Computed values

We ran HSE06 hybrid DFT on a Ge dangling bond (backed by two Si and one Ge) with added F near the interface of SiO2 on relaxed Si0.75Ge0.25(001) (0.9 Å into the Si0.75Ge0.25 from interface 1) (remark: one site in one model; the site was built around H, so may be tight; a lower structure may be missing; not checked against measurements) and found that its binding energy E_b referenced to an isolated F atom, positive for a bound state, with the defect charge unchanged at 0 is 4.84 eV, its binding energy with respect to free atomic fluorine (positive if favorable) for a Fermi level at the Si₀.₇₅Ge₀.₂₅ valence band edge is 4.84 eV, its binding energy relative to an isolated F atom with the Fermi level at midgap of Si₀.₇₅Ge₀.₂₅ (positive = bound) is 4.82 eV and its energy gain on capture of a neutral F atom from vacuum (Fermi level at the Si₀.₇₅Ge₀.₂₅ conduction-band minimum, positive if exothermic) is 4.32 eV.